Simulation summary

1. diamond cubic Si, C-C pair (C_Si–C_i), charge -1, spin 1/2, about C2v symmetry, nucleus: Si with 4 Si at 2.34 to 2.36 Å, 3.43 Å from the atom with the most spin, mean of 4 alike: HSE06 (remark: the isotropic part lacks core polarization) isotropic ²⁹Si hyperfine coupling a -32.6 MHz, axial ²⁹Si hyperfine coupling b (A∥ = a + 2b) -3.14 MHz